[DFT-PBE] ordered WGe0.5Si1.5 in No. 38, (0 1 0) face, 9.2 Å film: work function = 4.37 eV
[DFT-PBE] Pt in Fm-3m, (001) surface, 5.9 Å film: work function = 5.70 eV [expt.: Pt (Fm-3m): work function 5.36 eV (average value)]
[PW91] NiY, (001) slab, about 11 Å thick, with Cr for the outermost Ni: work function = 2.65 eV
[DFT-PBE] iron diantimonide, (010) slab, about 13 Å thick: work function = 4.67 eV